Calculated properties

Compound & Symmetry & Functional & Remark & Energy relative to the I-4m2 order [meV/atom] \\
\hline
monoclinic CaCuRuSi$_{2}$ & C2 & vdW-DF2 & doubtful: it includes the strain energy of another functional's geometry & -43.53 \\